Calculated properties

compound & space group & method & atomic volume [Å^3/atom] \\
\hline
ZrNiGa & P-62m & r2SCAN & 15.5 \\